Computed values

r2SCAN+D3(BJ)-ATM run on Sc2GaAlO6 (Cm, no. 8), -1% axial strain in the [010] direction finished: E_strain = 1.049 meV/atom, applied uniaxial stress (σ > 0 for tension) = -3.101 GPa
DFT (PBEsol) run on rutile VO2 (P42/mnm), +2% biaxial strain in the (001) plane, other dimensions held (remark: doubtful) finished: E_strain = 12.08 meV/atom
PET-OMat-S+D3(BJ) (machine-learned potential) run on ordered Hf0.5Zr0.5O2 (P-4m2, no. 115), -0.8% axial strain in the [110] direction finished: E_strain = 0.970 meV/atom, applied uniaxial stress (σ > 0 for tension) = -3.452 GPa
DFT (PBE) run on Sc2InAlO6 (R3, no. 146), (0001)-plane biaxial strain: -1% finished: E_strain = 2.894 meV/atom, avg. in-plane stress (+ = tension) = -3.861 GPa
PBE+D3(BJ) run on NbSSe (P-6m2, no. 187), (0001)-plane biaxial strain: -0.75% finished: E_strain = 1.633 meV/atom, avg. in-plane stress (+ = tension) = -1.620 GPa
PET-MAD-S 1.6 (machine-learned potential) run on Ba4P2FCl (C2/m, no. 12), (010)-plane biaxial strain: +0.5% finished: E_strain = 0.282 meV/atom, avg. in-plane stress (+ = tension) = 0.268 GPa
MACE-MPA-0 (machine-learned potential) run on TaNbAsP (Pc), +1.6% biaxial strain in the (010) plane finished: E_strain = 10.31 meV/atom, avg. in-plane stress (+ = tension) = 5.956 GPa
PET-OMAD-S (machine-learned potential) run on Sr2Pd5Cd5 (P-6m2, no. 187), (0001)-plane biaxial strain: -1.2% finished: E_strain = 2.509 meV/atom, avg. in-plane stress (+ = tension) = -1.656 GPa